Computed values

With r2SCAN ΔSCF on HSE06 geometries, we obtain for an N atom (bonded to 1 Al at 1.90 Å and 3 Ga at 1.95 to 1.96 Å; 3.2 Å from the defect's centre; 1.0 Å into the Al0.25Ga0.75N from the interface at the Ga face (0001) of GaN) at an N vacancy (charge 0; spin moment 1 μB; 1.0 Å into the Al0.25Ga0.75N from the interface at the Ga face (0001) of GaN) in a stack of coherently strained Al0.25Ga0.75N on GaN(0001) (remark: atoms' shifts narrowly missed their lab check; one small model of the interface; the alloy is an ordered stand-in; the mean of any spin-split line; includes this model's interface dipole) a N 1s binding energy minus its average over interior sites of the GaN without the defect of -0.15 eV.

Calculations on an N atom (in a molecule with no bond to the surface; bonded to 2 C and Mo; accepting an H bond from N; one of 2 alike) of intact adsorbed Mo(NtBu)2(NMe2)2 on β-Si3N4(0001) slab terminated by 6.0 NH2 and 6.0 NH per square nanometer of surface (θ = 0.67 nm⁻²) with PBEsol ΔSCF on r2SCAN+rVV10 geometries (remark: not checked against measurements) yield a shift in N 1s binding energy relative to N bonded to 2 C and Mo in the gas-phase Mo(NtBu)2(NMe2)2 molecule of -0.57 eV.

With r2SCAN ΔSCF on r2SCAN+rVV10 geometries, we obtain for an N atom (bonded to 2 C and Hf, and to Al of the surface; one of 3 alike) of intact adsorbed Hf(NMe2)4 on clean AlN(10-10) (θ = 0.59 nm⁻²) (remark: not checked against measurements; partly dissociated, with a bond stretched by over 18%) a N 1s binding energy shift relative to N bonded to 2 C and one Hf in gas-phase TDMAH of 0.60 eV, an initial-state contribution to the N 1s core-level shift relative to N bonded to 2 C and Hf in gas-phase Hf(NMe2)4 of 1.60 eV and a core-hole screening contribution to the N 1s core-level shift with respect to N bound to 2 C and Hf in gas-phase TDMAH of -1.00 eV.

With r2SCAN ΔSCF on HSE06 geometries, we obtain for an N atom (bonded to 3 Si at 1.65 to 1.71 Å; 4.6 Å from the defect's centre; 3.7 Å into the amorphous Si3N4 from the interface at the N face (000-1) of Al0.25Ga0.75N) at an N vacancy (charge -1; 0.8 Å into the Al0.25Ga0.75N from the interface at the N face (000-1) of Al0.25Ga0.75N) in a stack of Si3N4/Al0.25Ga0.75N (polar faces) (remark: atoms' shifts narrowly missed their lab check; one small model of the interface) a N 1s binding energy shift with respect to the same atom without the defect of -0.35 eV.